Computed values

According to HSE06, As1 Ge1 O6 Tl1 in P3̄1c (wavelength: 589) has a refractive index at 589 nm on HSE06's bands of 2.07 and a birefringence at 589 nm on HSE06's bands of 0.020.